First-principles data

optB88-vdW run on hexagonal ScAu4Sn (P6/mmm, no. 191) finished: D(E) averaged from about 0.2 eV below to about 0.2 eV above E_F = 0.411 states/eV per atom
WC run on cubic Ta2MoIr (Fm-3m, no. 225) finished: D(E) averaged from about 0.2 eV below to about 0.2 eV above E_F = 0.737 states/eV per atom, average Fermi velocity = 4.270 10⁵ m/s
MACE-MPA-0 (machine-learned potential) run on monoclinic Ti4CN2O (P2/m, no. 10) finished: atomic volume = 10 Å3/atom
Stillinger-Weber (force field) run on monoclinic Zn2Hg3STe4 (Cm, no. 8) finished: B_0 = 51 GPa